formula  space group  theory  electronic density of states near the Fermi level (within about 0.2 eV) [states/eV per atom]  average Fermi velocity [10⁵ m/s]  GH [GPa]  VRH Young's modulus [GPa]  C11 [GPa]  C12 [GPa]
TiZn2Si  P4/mmm  DFT-LDA  0.288  6.394  86.29  215.0  255.4  91.10